{"compound": "wurtzite-derived Mg2PN3", "system": "point defect Sb(Mg), 25% Sb", "method": "r²SCAN+D3(BJ)-ATM", "net spin magnetization integrated over the cell [μ_B]": 1, "max. atomic spin moment ms [μ_B]": 0.176}
{"compound": "Li2MgTiO4", "space_group": "I-4m2", "system": "(100) surface, 4.0 Å film", "method": "r²SCAN+D3(BJ)-ATM", "IP [eV]": 5.96}
{"compound": "Pb5SSe3Te", "space_group": "I4mm", "method": "BLYP", "remark": "doubtful: it includes the strain energy of another functional's geometry", "enthalpy of formation [eV atom⁻¹]": -0.54}
{"compound": "La2AgCu", "space_group": "Pmn21", "system": "point defect Pt(Ag), 1 in 8", "method": "r²SCAN+D3(BJ)-ATM+SOC", "mean density of states in a window of roughly ±0.4 eV centred on EF [states/eV per atom]": 0.847}